Computed values

r2SCAN gives Ti_Ga at the As core of the 90° Shockley partial dislocation in cubic GaAs (space group F-43m) (Burgers vector 1/6⟨112⟩, line along ⟨110⟩, glide plane (111), core structure: glide set, with the double-period reconstruction, one defect per 16.0 Å of line) a dNN(Ti), bulk, q = 0 of 2.51 Å, a Lowdin charge of Ti, bulk defect in charge state 0 of 0.92 e, a Hirshfeld magnetic moment of Ti in the bulk in charge state 0 of 0.88 μ_B and a relaxation volume Ω_rel in the bulk for charge state 0 of 5.9 Å3.
r2SCAN predicts that Ti interstitial in a-HfAl2O5 (charge 0, mean over cells' lowest sites) (remark: this method missed its lab check; a learned potential made the glass; an electronic state is unsure) has a d_min(Ti–X), X = any neighbouring atom of 2.00 Å.